First-principles data

| Compound | Symmetry | experiment | Method | Shear modulus μ [GPa] | Young's modulus [GPa] | Poisson's ratio | Density [g/cm3] | Bulk modulus [GPa] | Elastic anisotropy (universal index) |
|---|---|---|---|---|---|---|---|---|---|
| Sn2Ta5Si | I4/mcm | - | r²SCAN | 97.0 | 249 | 0.28 | 13.6 | 192 | 0.22 |
| full-Heusler SnZrCo2 | - | density = 8.99 g/cm³ (AlCu2Mn type, X-ray density) | r²SCAN | 87.4 | 222 | 0.27 | 8.87 | 162 | 0.18 |
| Hg(NO3)I | Pnma | - | r²SCAN+rVV10 | 5.0 | 13.6 | 0.36 | 5.41 | 15.3 | 1.7 |
| Ag2CuMg3Y3 | P-62m | - | r²SCAN | 22.2 | 59.5 | 0.34 | 5.01 | 62.4 | 1.4 |
| VZnCsP6O18 | P1 | - | r²SCAN+U | 24.8 | 62.2 | 0.25 | 3.01 | 38.2 | 1.5 |
| HfS2O8 | Pnma | - | r²SCAN | 45.3 | 116 | 0.28 | 4.82 | 87.2 | 0.18 |
| AlIrCe | Pnma | - | r²SCAN | 39.0 | 105 | 0.35 | 10.1 | 117 | 0.25 |
| SrMg2Ga6 | Immm | - | r²SCAN | 36.5 | 89.5 | 0.23 | 4.90 | 53.8 | 0.32 |
| Sn2Al3ZnY3 | P-62m | - | r²SCAN | 45.4 | 114 | 0.25 | 5.41 | 76.1 | 0.29 |
| PdAuZn2 | Fm-3m | - | r²SCAN | 25.0 | 70.9 | 0.42 | 12.2 | 149 | 25 |
| BaNi3V2O10H2 | R-3m | - | r²SCAN+U | 40.9 | 108 | 0.32 | 4.60 | 102 | 0.37 |
| LaPd4CuGa2 | R-3m | - | r²SCAN | 24.9 | 69.7 | 0.40 | 9.23 | 115 | 3.0 |